Simulation summary

formula & case & functional & q_Bader(Hf) for one atom 4.4 Å from the defect center [e] & q_Bader(O) for one atom 4.7 Å from the defect center [e] \\
\hline
m-hafnium(IV) oxide & Ca–N defect pair (Ca_Hf–N_O), q = +3, 3-fold coordinated O site, host O–Hf bond lengths 2.04–2.14 Å & DFT-r2SCAN & 2.63 & -1.32 \\